Compound	Symmetry	Case	Method	Remark	Result
bare Si(100) slab with p(2×2) dimer buckling	-	etch step Br2(g) → 2 Br (each on 1 Si) (Br2 breaking its Br-Br bond), periodic slab with a lateral area of 1.18 nm²	r²SCAN+rVV10	not checked against measurements	reaction energy (from the separated reactants to the product) -4.96 eV
Si nitride Si-N bond cleavage by HF + H3O⁺ (Si(OH)3-NHSiH3 cluster, water as solvent)	-	with 3 extra water molecules treated explicitly, 1 mol L⁻¹ preassembled etchant, via an associative pathway	LC-ωPBE-D3(BJ)/SMD//B3LYP-D4	this method missed its lab check; ωB97M-V's Si-N barriers are far below those from measured etch rates	Gibbs energy barrier at 25 °C (largest rise from the reactants or any minimum reached first) 32.5 kJ/mol; log10 of the Eyring rate per bond in s⁻¹ (25 °C, 1 mol/L of preassociated etchant) 7.1
amorphous InGaZnO4 (cooled at 3 K/ps)	-	O atom (bonded to 1 Ga and 3 Zn; 3.26 Å from the defect) at an O vacancy holding one H (charge -1; as H on metal; the missing O was bonded to 2 In and 1 Zn; nearest metals Zn at 1.4 Å, Ga at 1.5 Å, In at 2.4 Å, Zn at 2.9 Å and Zn at 3.5 Å)	LAK on r²SCAN geometries	such values missed their lab check; a learned potential made the glass; metals trap two of the electrons, and in HSE06 such forms are almost never as stable as charge +1; the sign means little, as η is near 1	quadrupole coupling C_Q of ¹⁷O -2.30 MHz
K adsorbed on free-standing single-layer GaS	-	-	DFT-HSE06	-	most stable charge with Fermi level in mid gap 1 e; highest stable charge 1 e; lowest stable charge -1 e
a free-standing (111) film of 5 cation layers cut from polar orthorhombic (Pca21) HfO2	-	polar axis c, with 1 HF taken up on each face per 45 Å² cell	one-shot HSE06 on r²SCAN+rVV10 orbitals and geometries	not checked against measurements; sensitive to the arrangement of H; the k-mesh can miss a band edge	electron affinity (from the bulk band edge, polarization's positive face) 1.17 eV; electron affinity (from the bulk band edge, polarization's negative face) 3.36 eV
polar orthorhombic (Pca21) ZrO2	-	film constrained in plane to the (001) net of the polar phase, biaxially strained by -3%, in its own energetically favored orientation	DFT-r2SCAN	not checked against measurements	shortest edge of the pseudocubic cell 4.920 Å; middle edge of the pseudocubic cell 5.127 Å; longest edge of the pseudocubic cell 5.340 Å
Ti at the Σ13 (431) symmetric tilt boundary with a [-111] tilt axis in bcc molybdenum	-	substitutional at Mo site, 0.99 solute atoms/nm²	LAK + Landauer transport	the same calculation in r2SCAN missed its lab check on pure metals' clean boundaries; the solute hardly binds there; the solute's site lies off the boundary plane; may not be converged	specific resistance added to the clean boundary's 0.014 fΩ m²; specific resistance 0.877 fΩ m²; mean electron reflection probability 50.0 %; Landauer conductance per area 0.5702 ×10¹⁵ S/m²
carbon-doped HfO2, antipolar orthorhombic phase (Pbca), dopant concentration 12.5% of cation sites	-	σ = 0, single SQS configuration, Hf28C4O64	DFT-r2SCAN	not checked against measurements	shortest edge of the pseudocubic cell 5.044 Å; middle edge of the pseudocubic cell 5.077 Å; longest edge of the pseudocubic cell 5.237 Å
O-deficient monoclinic HfO2 (P21/c) with 1.56% of O sites vacant and uncompensated	-	epitaxially matched to polar-phase (111) at 0% in-plane biaxial strain, oriented to minimize its own energy, Hf32O63 cell	r²SCAN+rVV10	the monoclinic phase is strongly distorted	volume per cation site 34.87 Å³; mean in-plane stress (positive if tensile) 2.8 GPa
wurtzite GaN with Sc on 16.7% of the cation sites, with the dopants filling adjacent basal planes in turn	-	stress-free, Ga40Sc8N48 cell, uniform polarization reversal through the layered hexagonal structure	r²SCAN+rVV10	this method missed its lab check; real films switch at far lower fields	intrinsic coercive field from the path's steepest slope (forward) 37.4 MV/cm; intrinsic coercive field from the path's steepest slope (backward) 37.4 MV/cm
interstitial N at the NiAl(110)/O-terminated α-quartz SiO2(0001) interface	-	energetically preferred site, 1.74 nm² of interface per solute atom, 15:8 surface cells matched at 30°, mismatch strain of 2.9% and 0.8% taken up by SiO2	DFT-r2SCAN	an idealized interface, with no sites tried inside the SiO2; the partner has distorted	shortest N-Si distance from the solute 1.70 Å; shortest N-Ni distance from the solute 1.83 Å; shortest N-Al distance from the solute 2.10 Å; Bader charge of the N solute -1.86 e; Voronoi volume of the N solute 12.0 Å³
gaseous Nb(O)H	-	name: hydridooxoniobium	ωB97M-V//ωB97X-D3(BJ)	a ground state's spin is unsure	Nb 4d share of the extra electron's orbital in the relaxed anion 38 %; Nb 5s share of the extra electron's orbital in the relaxed anion 27 %; H 1s share of the extra electron's orbital in the relaxed anion 7 %; O 2p share of the extra electron's orbital in the relaxed anion 5 %; share of the extra electron's orbital in the relaxed anion that lies outside the free atoms' occupied shells 23 %; root-mean-square radius of the extra electron's orbital in the relaxed anion 2.0 Å
one H2 molecule on free-standing monolayer h-BN with a four-atom hole (one N and its three neighbours) whose 6 rim atoms each carry one H	-	-	RPBE-D3(0) on r²SCAN+rVV10 geometries	r2SCAN+rVV10 missed its lab check on the few such cases measured; partly strain, at r2SCAN+rVV10's lattice constant	energy relative to the free gas (at the transition state for passing through) 0.39 eV; barrier to pass through the sheet from its physisorption well 0.47 eV
the aqueous cleavage of the Si-H bond of Si(OSiH3)3-H (a cluster model of silicon's native oxide) by HF with HCl	-	3 further explicit waters, etchant at 1 mol/L, its parts already together, associative path	r²SCAN-D4/SMD//B3LYP-D4	this method missed its lab check	Gibbs energy barrier at 25 °C (largest rise from the reactants or any minimum reached first) 90.7 kJ/mol; log10 of the Eyring rate per bond in s⁻¹ (25 °C, 1 mol/L of preassociated etchant) -3.1
one Fe atom on a free-standing h-BN monolayer with a four-atom vacancy (one B atom plus its three nearest neighbors removed)	-	initial adsorption site, periodic layer of 68 atoms per supercell	r²SCAN+rVV10	-	highest filled level relative to the vacuum (on the atom's side) -3.43 eV; lowest empty level relative to the vacuum (on the atom's side) -2.19 eV
CaCu2Ge2	I4/mmm	-	DFT-HSE06	not checked against measurements	ballistic conductance per area (across the (001) plane) 0.690 ×10¹⁵ S/m²; ballistic conductance per area (across the (100) plane) 0.538 ×10¹⁵ S/m²; ballistic conductance per area (across the (110) plane) 0.541 ×10¹⁵ S/m²; ballistic conductance per area (across the (101) plane) 0.571 ×10¹⁵ S/m²; ballistic conductance per area (across the (111) plane) 0.555 ×10¹⁵ S/m²; ballistic conductance per area (mean over all planes) 0.598 ×10¹⁵ S/m²